Computed values

| Crystal | Case | Functional | Remark | Result |
|---|---|---|---|---|
| heavily tin-doped GaSb (F-43m, 1.1×10²¹ dopant atoms/cm³ on 6.25% of the gallium sites) | periodic impurity array (q = 0), undoped r2SCAN+rVV10 latt. params., w/o SOC | HSE06 on r2SCAN geometries | this method missed its lab check | calculated band-gap change ΔE$_{g}$ for jellium electron doping of the pure host to the same carrier concentration -0.010 eV |
| ZnTe (F-43m) with N on 6.25% of the Te sites (1.1×10²¹ cm⁻³) | periodic array of neutral dopants, at the undoped r2SCAN+rVV10 lattice, no spin-orbit coupling | TASK on r2SCAN geometries | the same calculation in HSE06 missed its lab check | calculated energy gap change of the dopant-free host with an equal number of holes in a homogeneous neutralizing background 0.024 eV; optical gap widening in a charged cell of the undoped host with as many holes and a uniform negative background 0.474 eV; hole optical effective mass (undoped host, same hole concentration, jellium background) 0.542 m0; unscreened plasma energy of the pristine host with as many holes and a uniform compensating background charge 1.68 eV |
| InAlP$_{2}$:Cd (P-4m2, 12.5% of In sites, [Cd] = 1.4×10²¹ cm⁻³) | ordered alloy, periodically repeated neutral dopants, lattice constants fixed at the undoped r2SCAN values, no SOC | HSE06 on r2SCAN geometries | this method missed its lab check | calculated energy gap change of the dopant-free host with an equal number of holes in a homogeneous neutralizing background 0.011 eV; hole optical effective mass (undoped host, same hole concentration, jellium background) 0.664 m0; unscreened plasma energy of the pristine host with as many holes and a uniform compensating background charge 1.68 eV |
| In-substituted ZnSe (F-43m, 1.56% In occupancy on the Zn site, 3.4×10²⁰ cm⁻³) | periodically doped with neutral impurities, r2SCAN cell parameters from before doping, excluding SOC | DFT-r2SCAN | the same calculation in HSE06 missed its lab check | calculated band-gap change ΔE$_{g}$ for jellium electron doping of the pure host to the same carrier concentration -0.008 eV; upward shift of the absorption onset energy (pristine host, same electron density, uniform neutralising background) 0.947 eV; Drude effective mass of the pure host with as many conduction electrons on a homogeneous positive background 0.300 m0; bare free-carrier plasmon energy of the impurity-free host with the same number of added electrons in jellium 1.26 eV |
| ZnO (P63mc) with La on 1.39% of the Zn sites (5.9×10²⁰ cm⁻³) | periodic array of neutral dopants, at the undoped r2SCAN lattice, no spin-orbit coupling | TASK on r2SCAN geometries | the same calculation in HSE06 missed its lab check | calculated band-gap change ΔE$_{g}$ for jellium electron doping of the pure host to the same carrier concentration -0.029 eV; upward shift of the absorption onset energy (pristine host, same electron density, uniform neutralising background) 0.857 eV; Drude effective mass of the pure host with as many conduction electrons on a homogeneous positive background 0.397 m0; bare free-carrier plasmon energy of the impurity-free host with the same number of added electrons in jellium 1.43 eV |
| S-substituted BP (F-43m, 1.56% S occupancy on the P site, 6.7×10²⁰ cm⁻³) | periodically doped with neutral impurities, r2SCAN cell parameters from before doping, excluding SOC | TASK on r2SCAN geometries | the same calculation in HSE06 missed its lab check | calculated band-gap change ΔE$_{g}$ for jellium electron doping of the pure host to the same carrier concentration -0.010 eV; Drude effective mass of the pure host with as many conduction electrons on a homogeneous positive background 0.352 m0; bare free-carrier plasmon energy of the impurity-free host with the same number of added electrons in jellium 1.62 eV |
| Be-substituted SiGe (F-43m, 3.12% Be occupancy on the Ge site, 7.3×10²⁰ cm⁻³) | ordered alloy, periodically repeated neutral dopants, lattice constants fixed at the undoped r2SCAN values, no SOC | DFT-r2SCAN | the same calculation in HSE06 missed its lab check | calculated energy gap change of the dopant-free host with an equal number of holes in a homogeneous neutralizing background 0.032 eV; hole optical effective mass (undoped host, same hole concentration, jellium background) 0.349 m0; unscreened plasma energy of the pristine host with as many holes and a uniform compensating background charge 2.41 eV |
| Pmc21 MgZnO$_{2}$ doped with 2.6×10^21 cm^-3 Nb on Mg sites (12.5% substitution) | ordered alloy, periodically repeated neutral dopants, lattice constants fixed at the undoped r2SCAN values, no SOC | DFT-r2SCAN | the same calculation in HSE06 missed its lab check | calculated band-gap change ΔE$_{g}$ for jellium electron doping of the pure host to the same carrier concentration -0.062 eV; upward shift of the absorption onset energy (pristine host, same electron density, uniform neutralising background) 1.539 eV; Drude effective mass of the pure host with as many conduction electrons on a homogeneous positive background 0.599 m0; bare free-carrier plasmon energy of the impurity-free host with the same number of added electrons in jellium 2.47 eV |